First-principles data

[r2SCAN meta-GGA] strontium bismuth niobium oxide (SrBi2Nb2O9) in Cmc2_1, hole self-trapping: energy gain of the trapped state over the delocalized state = 0.55 eV, energy level above the valence band maximum = 1.68 eV, lattice deformation energy = 1.13 eV, hopping activation energy Ea = 0.39 eV
[r2SCAN meta-GGA] LiTlNd2Mo4O16 in C2/c, hole self-trapping: energy gain of the trapped state over the delocalized state = 0.63 eV, energy level above the valence band maximum = 1.52 eV, lattice deformation energy = 0.89 eV, hopping activation energy Ea = 0.21 eV
[r2SCAN meta-GGA] lithium metatantalate (LiTaO3) in Pnma, excess electron self-trapped as a small polaron (remark: no self-trapped carrier was found): energy gain of the trapped state over the delocalized state = 0.00 eV
[r2SCAN meta-GGA] CaZnO2 in Pna2_1, hole self-trapping: energy gain of the trapped state over the delocalized state = 0.40 eV, energy level above the valence band maximum = 1.04 eV, lattice deformation energy = 0.64 eV
[r2SCAN meta-GGA] Y3CuGeSe7 in P63, self-trapped hole: energy gain of the trapped state over the delocalized state = 0.01 eV, energy level above the valence band maximum = 0.26 eV, lattice deformation energy = 0.25 eV
[r2SCAN+rVV10] Sn2(SO4)3 in P-1, self-trapped hole: energy gain of the trapped state over the delocalized state = 1.07 eV, energy level above the valence band maximum = 2.51 eV, lattice deformation energy = 1.44 eV, hopping activation energy Ea = 0.48 eV
[r2SCAN+rVV10] ordered Cd0.8Zn0.2Se in R3m, hole self-trapping (remark: no self-trapped carrier was found): energy gain of the trapped state over the delocalized state = 0.00 eV
[r2SCAN+rVV10] AgCdAlTe3 in Cm, excess electron self-trapped as a small polaron (remark: no self-trapped carrier was found): energy gain of the trapped state over the delocalized state = 0.00 eV
[r2SCAN+rVV10] C24H18Cu2I2N4O3 in C2, excess electron self-trapped as a small polaron: energy gain of the trapped state over the delocalized state = 0.19 eV, energy level below the conduction band minimum = 0.48 eV, lattice deformation energy = 0.29 eV, hopping activation energy Ea = 0.04 eV
[r2SCAN meta-GGA] Ba2Sc2(B2O5)(BO3)2 in C2/c, excess electron self-trapped as a small polaron: energy gain of the trapped state over the delocalized state = 0.63 eV, energy level below the conduction band minimum = 1.62 eV, lattice deformation energy = 0.99 eV, hopping activation energy Ea = 0.04 eV
[r2SCAN meta-GGA] DyMoO4Cl in C2/m, hole self-trapping: energy gain of the trapped state over the delocalized state = 0.85 eV, energy level above the valence band maximum = 2.21 eV, lattice deformation energy = 1.36 eV
[r2SCAN meta-GGA] ordered Cd0.5Zn0.5S in P-4m2, excess electron self-trapped as a small polaron (remark: no self-trapped carrier was found): energy gain of the trapped state over the delocalized state = 0.00 eV
[r2SCAN meta-GGA] scandium orthotantalate (ScTaO4) in Pnc2, excess electron self-trapped as a small polaron: energy gain of the trapped state over the delocalized state = 0.30 eV, energy level below the conduction band minimum = 1.07 eV, lattice deformation energy = 0.77 eV, hopping activation energy Ea = 0.08 eV
[r2SCAN meta-GGA] Ag2BeGeSe4 in I-4, excess electron self-trapped as a small polaron (remark: no self-trapped carrier was found): energy gain of the trapped state over the delocalized state = 0.00 eV
[r2SCAN+rVV10] Te2SO7 in Pmn2_1, hole self-trapping: energy gain of the trapped state over the delocalized state = 0.50 eV, energy level above the valence band maximum = 1.96 eV, lattice deformation energy = 1.46 eV
[r2SCAN meta-GGA] LuY3O6 in C2, excess electron self-trapped as a small polaron (remark: the carrier may be free): energy gain of the trapped state over the delocalized state = 0.42 eV, energy level below the conduction band minimum = 1.69 eV, lattice deformation energy = 1.27 eV, hopping activation energy Ea = 0.42 eV